First-principles data

According to HISS, a Ge dangling bond (backed by two Si and one Ge) with added OH near the interface of SiO2 on relaxed Si0.5Ge0.5(001) (0.9 Å into the Si0.5Ge0.5 from interface 1) (remark: one site in one model; one charge is only metastable; a lower structure may be missing; the passivant also bonds to other atoms; its rebonding leaves an atom further out short of a bond; the same calculation in HSE06 missed its lab check) has a thermodynamic charge transition level ε(+2/+1) referenced to the Si<sub>0.5</sub>Ge<sub>0.5</sub> valence band maximum of -0.21 eV, a thermodynamic charge transition level ε(+2/0) referenced to the Si<sub>0.5</sub>Ge<sub>0.5</sub> valence band maximum of -0.29 eV and a thermodynamic charge transition level ε(+1/0) referenced to the Si<sub>0.5</sub>Ge<sub>0.5</sub> valence band maximum of -0.36 eV.